First-principles data

titanium niobium molybdenum selenide Ti₂NbMoSe₈ (space group No. 8), biaxial ε_∥ = +0.5%, (100) plane; HSE06; calculated bandgap 0.00 eV
Al₃Si₅N₉O (space group No. 57); MGGAC; calculated bandgap 2.26 eV
Sb₂O₃ (space group No. 11); HSE06+D3(BJ); calculated bandgap 3.87 eV; vs experimental value: Sb2O3 (senarmontite, Fd-3m): band gap = 4.2 eV
Mg2SbAs3 (space group Cmc21), at 1 GPa; M08-HX; calculated bandgap 3.11 eV
CaLaCuAsP (space group Cm); HSEsol; calculated bandgap 0.56 eV
In5GaSb5As (space group P3m1), +1.5% biaxial strain in the (0001) plane; HSE06; calculated bandgap 0.16 eV
intermetallic Ni₂In (space group No. 62), uniaxially strained by +1% along [001]; GAM; calculated bandgap 0.00 eV
BI3 (space group P63/m), at 4 GPa; HSE06+D3; calculated bandgap 3.08 eV
Cs₂RbAsF₆ (space group No. 225), biaxial ε_∥ = +2.4%, (110) plane; DD-r²SCANH; calculated bandgap 7.97 eV
InGa₃P₂Sb₂ (space group No. 35), ordered P1 structure; r2SCAN; calculated bandgap 0.19 eV
MgZn₃S₃Te (space group No. 156); HSE06; calculated bandgap 1.32 eV
MnN2Se2 (space group P-3m1), +3% biaxial strain in the (0001) plane; LAK; calculated bandgap 0.17 eV
magnesium tin lead selenide MgSn₃PbSe₅ (space group No. 8), +1% uniaxial deformation along [001], cell otherwise fixed; PBEsol; calculated bandgap 0.00 eV
C17H13F3O5S (space group P-1), at 2 GPa; r²SCAN+D3(BJ); calculated bandgap 1.58 eV
Ga₄B₃N₆P (space group No. 160); HSE06; calculated bandgap 1.83 eV
intermetallic LiVRhTl (space group No. 216); HSE06; calculated bandgap 0.94 eV